When the aqueous cleavage of the Si-C bond of SiH-CH2 at a corner of the cage Si4(CH2)6, whose other corners bear H (a cluster model of SiC) by water (3 further explicit waters, in pure water, associative path) is calculated with ωB97M-V/SMD//B3LYP-D4 (remark: this method missed its lab check; in ωB97M-V/SMD it lies below a neighboring minimum, so is no barrier from that side), the first transition-state Gibbs energy referenced to infinitely separated reactants (silicon–oxygen bond formation and 2 hydrogen transfers, 25 °C) is 185.9 kJ/mol.

When the reaction Ir(hfac)(CO)2(g) + 4 CH3CH(CH3)OH(g) → Ir(s) + 4 CH3C(CH3)O(g) + 3/2 C2H2(g) + 4 CO(g) + 6 HF(g) (hfac: hexafluoroacetylacetonate) is calculated with ωB97M(2) with measured sublimation enthalpies (remark: the same calculation in ωB97M-V missed its lab check), the ΔH_rxn(298 K) is 4.78 eV.

When the reaction O-Ti(OiPr)3* + H2O → O-Ti(OH)(OiPr)2* + iPrOH (co-reactant's ligand exchange; following O-H* + Ti(OiPr)4 → O-Ti(OiPr)3* + iPrOH; the grafted Ti is bonded to two O and one OH of the surface) on OH-terminated amorphous Ta2O5 (4.7 OH/nm²) (A = 1.27 nm² per surface cell) is calculated with r²SCAN+rVV10 (remark: this method missed its lab check on barriers; one patch of a glass that a learned potential made; the barrier may be largely the molecule's release from another site; the path ends above the lowest product, and the step's own rise may be far lower), the ΔE‡_overall, largest rise from any state to a subsequent one, desorption step included is 1.79 eV.

When an O atom (bonded to 1 Ga and 3 Zn; 3.69 Å from the defect) at interstitial H (charge -1; as a hydroxyl; nearest metals Ga at 2.2 Å, Ga at 2.5 Å, Zn at 2.6 Å, Zn at 2.6 Å and Zn at 2.9 Å) in amorphous Ga-Zn oxide (Ga:Zn = 1:5) is calculated with LAK on r²SCAN geometries (remark: such values missed their lab check; a learned potential made the glass; it may ionize in a larger cell; metals trap two of the electrons, and in HSE06 such forms are almost never as stable as charge +1), the nuclear quadrupole coupling constant C_Q of ¹⁷O is 3.28 MHz.

We ran r2SCAN meta-GGA on a near-interface Si dangling bond (Ge, O and Si back bonds) with extra Cl in HfO2/SiO2/Si0.5Ge0.5(001) (Si0.5Ge0.5 strained to Si) (lower Si0.5Ge0.5 (001) face against SiO2, interface 4, 0.4 Å into Si0.5Ge0.5) (remark: one site in one model; the site was built around H, so may be tight; a lower structure may be missing; not checked against measurements) and found that its E_pass (vs. Cl2 molecules, EF at Si0.5Ge0.5 midgap, exothermic if negative) is -3.19 eV and its passivation energy using HCl, liberating 1/2 H2, negative when exothermic, with EF at gap centre of Si0.5Ge0.5 is -2.22 eV.

We ran RPBE on Zn substituting for Cu at the Σ5 (210)[001] symmetric tilt grain boundary in fcc Cu (one Zn atom per 0.14 nm² of boundary, pulled along its normal at 0 K with the lateral lattice held, 30-site bicrystal 3.6 Å across at its narrowest with boundaries 12 Å apart, strain counted from the clean bicrystal's length, tension positive) (remark: not fully relaxed) and found that its normal stress at 19.5% strain is 9.6 GPa and its normal stress at 21% strain is 9.2 GPa.

We ran DD-PBE0 on HSE06 geometries on Zn on Y's site in cubic Y2O3 (space group Ia-3) (charge -2, spin 1/2, on the Y site with 6 O at a mean 2.28 Å, about C1 symmetry, nucleus: Zn with 3 O at 2.00 to 2.07 Å, part of the defect and with the most spin) (remark: this charge is never the stable one) and found that its CQ(⁶⁷Zn) is 26.8 MHz and its Voronoi atomic spin population ρ is 0.343 electrons.

When Pd_3 supported on Si(100)(2×1)-H, two H per dimer (one on each dimer atom) (lowest-energy structure found, surface reactions included) is calculated with r²SCAN+rVV10 (remark: this method missed its lab check; an atom lies within the surface; it reacts with the surface, and a lower structure may well be missing; this method wrongly makes the bulk metal magnetic), the E_form per atom (vs. bulk metal) is 0.35 eV.

We ran PBEsol ΔSCF on r²SCAN+rVV10 geometries on an N atom (in C5H16NSi2; bonded to H and 2 Si, and to Si of the surface; donating an H bond to N) of reacted SiMe3(NHSiMe3) (split into C5H16NSi2 (on N and Si) and CH3 (on Si)) on bare (0001) face of beta-Si3N4 (surface coverage 0.67 nm⁻²) (remark: not checked against measurements; the surface is metastable, as it has a lower form; other products may be lower) and found that its ΔEB(N 1s) vs. gas-phase SiMe3(NHSiMe3) N bonded to H and 2 Si is 1.37 eV.

When an H atom (of a hydroxyl; nearest O at 0.984 and 1.99 Å; its O has Ga at 1.90 Å (which has 4 O), Ga at 2.05 Å (5 O)) at interstitial H (charge +1; as a hydroxyl; nearest metals Ga at 2.4 Å, Ga at 2.4 Å, Ga at 2.8 Å, Zn at 3.0 Å and Ga at 3.1 Å) in In-Ga-Zn oxide (amorphous, 1:4:1 metal atomic ratio) is calculated with HSE06 on r²SCAN geometries (remark: such values missed their lab check, which had only other elements; a learned potential made the glass), the quadrupolar coupling C_Q(²H) is 0.238 MHz and the quadrupolar asymmetry is 0.07.

We ran r2SCAN meta-GGA on a Be-for-Mo substitution in trimolybdenum silicide (space group Pm-3n, #223) and found that its partial charge on beryllium from Bader analysis is 1.51 e, its Be site moment, m(Be) is 0 μ_B, its relaxation volume is -4.1 Å3, its shortest beryllium-molybdenum distance is 2.38 Å and its shortest beryllium-silicon distance is 2.62 Å.

When an ordered monolayer of the aminosilane C10H16F9NSi (O-H* + R-SiMe2(NMe2) → O-SiMe2R* + HNMe2, R = 1H,1H,2H,2H-perfluorohexyl) on α-quartz SiO2(0001) with 9.7 geminal silanols per nm² is calculated with BEEF-vdW on rev-vdW-DF2 geometries (remark: not checked against measurements; a small difference, which magnifies errors), the differential reaction energy per molecule from 1.95 to 2.44 molecules/nm² (negative = favorable) is -0.6 eV and the differential reaction energy per molecule from 2.44 to 3.25 molecules/nm² (negative = favorable) is 2.4 eV.